DFT results

r2SCAN+rVV10 gives SiTe2 (P21/c) (no spin) an E_form of -0.08 eV atom⁻¹.
r2SCAN gives Sr3SnOS4 (Pa-3) an E_form of -2.02 eV atom⁻¹.
r2SCAN predicts that VSn4 (Cmmm, no. 65) has an E_form of -0.03 eV atom⁻¹.
r2SCAN+rVV10 predicts that K4Mo2O7(O2) (Cm, no. 8) has an E_form of -2.10 eV atom⁻¹.
r2SCAN predicts that Hf3N4 (Pnma, no. 62) has an E_form of -1.85 eV atom⁻¹.
r2SCAN+rVV10 predicts that Pt2Te3 (P-3m1, no. 164) has an E_form of -0.23 eV atom⁻¹.
rev-vdW-DF2 gives NO2 (C2221, no. 20) an E_form of -0.17 eV atom⁻¹.
r2SCAN gives CuGa2Si2N5 (P-6m2) an E_form of -0.52 eV atom⁻¹.
r2SCAN+U gives MnGa3O6 (P-1) an E_form of -2.12 eV atom⁻¹.
r2SCAN gives VTlH (P21/m, no. 11) an E_form of -0.14 eV atom⁻¹.
r2SCAN+rVV10 predicts that KCrTeSe (F-43m, no. 216) has an E_form of -0.89 eV atom⁻¹.
r2SCAN predicts that Y3GaO6 (P21/m, no. 11) has an E_form of -3.43 eV atom⁻¹.
r2SCAN+rVV10 predicts that Ni3GeS5 (Pbca, no. 61) has an E_form of -0.45 eV atom⁻¹.
r2SCAN gives BaY2MnHPO2F2 (P63mc, no. 186) an E_form of -2.78 eV atom⁻¹.
r2SCAN gives BaRu2O5 (R3m, no. 160) an E_form of -1.70 eV atom⁻¹.
r2SCAN+rVV10 predicts that VSb3S6 (Cmcm, no. 63) has an E_form of -0.38 eV atom⁻¹.